Computed values

Task: estimate the r²SCAN result for monoclinic (P21/c) HfO2 with Y on 6.25% of the cation sites, compensating vacancies on 1.56% of the O sites and uncompensated vacancies on 3.12% of the O sites (stress-free, one quasi-random Hf30Y2O61 cell) (remark: not checked against measurements).
Answer: calculated energy gap (counting any defect levels) 1.12 eV

Q: What does transition-state theory on r2SCAN+rVV10 give for HfCl4 adsorbed on a full inhibitor layer of butylamine (bound by BuNH2 + OH* → C4H10N* + H2O; 4.2 per nm²) on amorphous HfO2 with 6.7 OH per nm² (1.19 nm² cell) (remark: not checked against measurements; it binds more strongly between the inhibitors; one patch of a glass that a learned potential made; rates may be too high at low temperature; with estimated vibrations)?
A: The Ea(molecular desorption, 250 °C) in the Arrhenius rate law is 0.67 eV, the log10 of the desorption prefactor of the molecularly adsorbed species in s⁻¹ at 250 °C is 18.6, the lg(k_des/s⁻¹), molecular desorption, T = 150 °C is 10.6 and the lg(k_des/s⁻¹), molecular desorption, T = 250 °C is 12.1.

Task: estimate the rev-vdW-DF2 result for CH₃NH(ads) → CH₂NH(ads) + H(ads) on NiAl(110) with mixed Al/Ni termination.
Answer: C–H distance in the transition state, breaking bond 1.58 Å, rigid-slab imaginary frequency at the first-order saddle point, given as a positive number 982 cm⁻¹, transition-state net Bader charge of the adsorbate -1.09 e and zero-point vibrational energy correction to the forward reaction barrier -0.17 eV

Task: estimate the rev-vdW-DF2 result for an ordered monolayer of the thiol C4H10S (R-SH → RS* + ½ H2, R = butyl) on clean Mo(110) single-crystal surface (4.77 × 10¹⁴ molecules/cm², 1 per cell) (remark: this kind of calculation missed its lab check; such tilts were far too large).
Answer: inclination of the molecular tails to the surface normal 42 deg

Q: What does PBEsol + Landauer transport give for a symmetric Σ5 [001] tilt grain boundary on the (310) plane of CsCl-type RuAl containing Co in place of Ru (1.18 at/nm² of solute) (remark: the same calculation in r2SCAN missed its lab check on pure metals' clean boundaries; what a magnetic solute adds depends strongly on the functional; may not be converged)?
A: The specific resistance of the spin-up channel is 4.11 fΩ m² and the spin-down specific resistance is 4.18 fΩ m².

Q: What does optB88-vdW//rev-vdW-DF2 give for MoF₃ on Si-terminated Mo₃Si(110) (remark: the same calculation in rev-vdW-DF2 missed its lab check on binding energies)?
A: The harmonic ΔG_ads at 200 °C, 10 Pa is -2.30 eV, the harmonic ΔG_ads at 300 °C, 10 Pa is -2.02 eV and the harmonic ΔG_ads at 400 °C, 10 Pa is -1.74 eV.

Q: What does HSE06-D3(BJ)//r2SCAN+rVV10 give for the reaction Sc* + 3 F* + 2 pyridine(g) → Sc vacancy + ScF3(py)2(g) (py = pyridine) at a top Sc atom (originally bonded to 5 F) on fivefold site of ScF₃(100) (lateral cell area of 1.62 nm²) (remark: not checked against measurements; the vacancy's form may be peculiar to r2SCAN+rVV10)?
A: The total reaction energy per atom removed is 3.21 eV.

Q: What does r2SCAN+rVV10 give for a neutral Sb atom on Si's site in clean Si(001)-2x1 with its in-plane lattice constant changed by +1.5% (2.44 nm² slab cell) (remark: this method missed its lab check)?
A: The energy of the atom in the outermost layer relative to the ninth layer is -1.59 eV, the E(layer 2) − E(layer 9) is -0.44 eV, the segregation energy from layer 9 to layer 3 (between dimer rows), negative if favorable is -0.36 eV, the segregation energy to the 3rd atomic layer from the 9th, under a dimer row (negative = energetically favored) is -0.14 eV, the E(layer 4, between dimer rows) − E(layer 9) is -0.32 eV and the energy of the atom in the fourth layer under a dimer row relative to the ninth layer is -0.27 eV.

Q: What does r2SCAN+rVV10 give for a freestanding (001)-oriented rutile SnO₂ (P42/mnm) film 3 cation layers thick (without adsorbed species) (remark: not checked against measurements)?
A: The effective coordination number (ECoN) of cation layer 1, counted from the surface (average of the two surfaces) is 3.9 and the effective coordination number (ECoN) of cation layer 2, counted from the surface (average of the two surfaces) is 5.5.

Q: What does r2SCAN+rVV10 give for RuO4 adsorbed on a full inhibitor layer of butyltrihydroxysilane (bound by Si(nBu)(OH)3 → SiC4H11O3* + H*; 2.8 per nm²), less one molecule per cell, on methylated amorphous SiO2 (a model of SiOCH), with 2.8 Si-CH3 and 1.4 OH per nm² (1.45 nm² cell) (remark: one patch of a glass that a learned potential made; the slab may have a lower form)?
A: The smallest separation between an O atom of the molecule and an H atom of an inhibitor is 2.18 Å, the height of the precursor Ru atom above the topmost heavy atom of the undisturbed layer is -2.9 Å and the Bader charge of the adsorbate is -0.08 e.

Task: estimate the r2SCAN-D4//ωB97X-D3(BJ) result for gaseous HfClBr (name: bromochlorohafnium).
Answer: ΔE_elec(triplet − singlet) 0.18 eV

Task: estimate the scalar-relativistic Hartree-Fock result for an isolated system of one neutral oxygen atom and one neutral rhenium atom (lowest-energy state found, classical scattering from the repulsive branch, as a function of c.m. collision energy) (remark: not checked against measurements).
Answer: transport cross-section σtr at E = 100 eV 2.76 Å², transport cross-section σtr at E = 300 eV 1.74 Å², transport cross-section σtr at E = 1000 eV 0.925 Å² and transport cross-section σtr at E = 3000 eV 0.450 Å²

Task: estimate the RPBE-D3//r2SCAN+rVV10 result for CH3 adsorbed on Si(100)-(2×1), with one H on each dimer atom (coverage 0.85 per nm², reacted: CH4 (with H from the surface, unbound)) (remark: not checked against measurements; other products may be lower).
Answer: energy of reactive adsorption from the gas phase, negative for exothermic adsorption -1.44 eV

Q: What does rev-vdW-DF2 give for SiClF₃ adsorbed on the Ni/Si termination of NiSi(111) (remark: this method missed its lab check)?
A: The adsorption energy E_ads (negative = bound) is -0.28 eV and the energy of formation from HF(g), SiH₄(g), HCl(g) and H₂(g) is -4.92 eV.

Task: estimate the r2SCAN-D4//ωB97X-D3(BJ) result for gaseous AlH2I (name: dihydridoiodoaluminium).
Answer: ionization energy (adiabatic) 9.45 eV

Q: What does RPBE give for Mo substituting for Ti at the (011) twin boundary in C54 TiSi2 (one solute atom per 1.13 nm², with a the shortest axis and c the longest) (remark: not checked against measurements)?
A: The energy of the solute at its most stable segregation site minus that on a substitutional site in bulk TiSi₂ is 0.06 eV.

Q: What does r2SCAN+rVV10 give for a SrTiO₃–CaTiO₃ perovskite superlattice with (110) orientation (1/1 periodicity in cation planes, stress-free P42mc structure, pseudocubic frame with a ≤ b) (remark: not checked against measurements)?
A: The lattice constant a is 3.845 Å, the length of lattice vector b is 3.845 Å, the lattice constant c is 3.901 Å, the cell volume divided by the number of formula units is 57.69 Å3 and the average inter-octahedral bond angle at the shared anions is 159.6 deg.

Q: What does r²SCAN give for an O atom (bonded to 2 In and 2 Zn; 3.19 Å from the defect) at an O vacancy holding one H (charge -1; as H on metal; the missing O was bonded to 3 In and 1 Zn; nearest metals In at 1.7 Å, In at 2.1 Å, In at 2.5 Å, In at 2.7 Å and Zn at 3.7 Å) in amorphous In-Ga-Zn oxide (In:Ga:Zn = 3:1:2) (remark: such values missed their lab check; a learned potential made the glass; it may ionize in a larger cell; metals trap two of the electrons, and in HSE06 such forms are almost never as stable as charge +1)?
A: The electric quadrupole coupling constant C_Q of the O-17 nucleus is -1.59 MHz and the quadrupole asymmetry parameter η is 0.08.

Task: estimate the scalar-relativistic r2SCAN result for an isolated pair of neutral Zn and Ag atoms (lowest electronic state found, positive if the Ag end is positive).
Answer: dipole at 2.2 Å internuclear separation -0.36 D and dipole at 2.4 Å internuclear separation -0.41 D

Q: What does rev-vdW-DF2//r2SCAN+rVV10 give for the reaction InBr2* + F* → In vacancy + InFBr2(g) at a top In atom (originally bonded to 3 O and 3 F) on surface-fluorinated bixbyite In₂O₃(111) (F coverage: 3.4 atoms/nm²) (lateral cell area of 1.78 nm²) (remark: not checked against measurements; a state may be metastable)?
A: The energy required for desorption of the etch product is 4.85 eV.

Q: What does r2SCAN+rVV10 give for the band of the bend of OH bonded to Si (the highest in wavenumber of 3 such; 2 modes per cell) on amorphous Si₂N₂O with surface NH₂ (1.7 nm⁻²), OH (3.4 nm⁻²) and NH (3.4 nm⁻²) (lateral cell size 1.2 nm²) (remark: such values missed their lab check in r2SCAN+rVV10; one small patch, and a learned potential made the glass)?
A: The minimum harmonic wavenumber among the band's modes is 999 cm⁻¹, the upper end of the band's harmonic frequency range is 1021 cm⁻¹, the harmonic frequency (E ⊥ surface) is 1020 cm⁻¹ and the ω_harm (E ∥ surface) is 1006 cm⁻¹.

Q: What does ωB97M-V//ωB97X-D3(BJ) give for dissociative ionization of gaseous InBr₃(C₂H₄) into InBr₂(C₂H₄) + Br⁺ + 2 e⁻ by electron impact (remark: not checked against measurements)?
A: The 0 K thermochemical limit for the reaction is 14.99 eV.

Task: estimate the PBEsol + Boltzmann transport with a constant mean free path result for Ta6Zn7 [R-3m] (r2SCAN structure) (remark: not checked against measurements).
Answer: orbital MR (B ⊥ I, Bλ = 100 T nm, three-axis average) 3.9 %, orbital MR (B ⊥ I, Bλ = 1000 T nm, three-axis average) 94 %, longitudinal orbital magnetoresistance Δρ/ρ at Bℓ = 100 T nm, averaged over three axes 1.9 % and longitudinal orbital magnetoresistance Δρ/ρ at Bℓ = 1000 T nm, averaged over three axes 30 %

Task: estimate the DD-PBE0 on HSE06 geometries result for Si on the Ga site adjacent to a Zn-on-Ga antisite defect in InGaZnO₄ (indium gallium zinc oxide) [#10] (Ga and Zn ordered in rows, charge +1, spin 1/2, about C1 symmetry, nucleus: Ga with 5 O at 1.85 to 2.14 Å, 1.94 Å from the atom with the most spin) (remark: the isotropic part lacks core polarization).
Answer: Fermi contact term for ⁶⁹Ga -70.5 MHz and anisotropic part (A∥ − a_iso)/2 of the ⁶⁹Ga hyperfine interaction -1.00 MHz